First-principles data

Calculations on Sb3InO4Se2 (Amm2) (at 4 GPa) with PBE yield a density of states within about 0.2 eV of the Fermi level of 0.075 states/eV per atom.
With r²SCAN+rVV10, we obtain for In$_{6}$Te$_{2}$Se$_{3}$S (No. 8) an electron effective mass of 0.14 m_e.